{"formula": "InGa2AlSb4", "sg": "No. 8", "xc": "MACE-MPA-0 (machine-learned potential)", "atomic volume [Å³ per atom]": 31.3}